DFT results

- BaAuNaTe₂ [P2/c, #13]: PET-OMat-S (machine-learned potential) incompressibility 22 GPa
- SrCdNBr [R-3m]: PET-MAD-S 1.6+D3(BJ) (machine-learned potential) incompressibility 65 GPa
- LuTaS4 [C2/c]: PBEsol incompressibility 85 GPa
- CaBa₂S₃ [P-3m1, #164]: PBEsol incompressibility 50 GPa
- SrNiTeO6 [P312]: SevenNet-0+D3(BJ) (machine-learned potential) incompressibility 89 GPa
- SnZnCuRu [F-43m, #216]: HSE06 (remark: doubtful: differences from other cells or methods may come from unequal k-meshes, smearings or other settings) incompressibility 151 GPa
- Al6N2P2SbAs [P1]: PBEsol incompressibility 94 GPa
- NbTiCN [Pmma, #51]: PET-OMat-S (machine-learned potential) incompressibility 260 GPa